## In$_{2}$SnTe (space group R3m, rhombohedral)
r2SCAN+rVV10 results
shear modulus: 14 GPa
Young's modulus E: 37 GPa

## MgZn$_{4}$O$_{5}$ (space group P3m1, trigonal)
r²SCAN results
shear modulus: 44 GPa
Young's modulus E: 119 GPa

## TaMnAl (space group Cmcm)
r²SCAN results
shear modulus: 114 GPa
Young's modulus E: 271 GPa

## Fe2Pd5 (space group C2/c)
r²SCAN results
shear modulus: 50 GPa
Young's modulus E: 138 GPa

## ScRuSi (space group P$\bar{6}$2m, hexagonal)
r2SCAN+rVV10 results
shear modulus: 111 GPa
Young's modulus E: 274 GPa

## ScCuGe (space group Pnma, orthorhombic)
r²SCAN results
shear modulus: 64 GPa
Young's modulus E: 161 GPa

## ZnAlSbS (space group R3m)
r2SCAN+rVV10 results
shear modulus: 31 GPa
Young's modulus E: 80 GPa

## Gd$_{3}$FeO$_{6}$ (space group Cmc2$_{1}$, orthorhombic)
r²SCAN results
shear modulus: 60 GPa
Young's modulus E: 158 GPa